First-principles data

Formula & Case & Method & Remark & ¹⁷O quadrupole coupling C_Q (eQV_zz/h) [MHz] \\
\hline
amorphous InGaZnO4 of low density (4.75 g/cm³) & O atom (bonded to 3 Ga at 1.85 to 1.94 Å), defect-free, quenched sample 1 & HSE06 on r2SCAN geometries & such values missed their lab check; a learned potential made the glass & 4.17 \\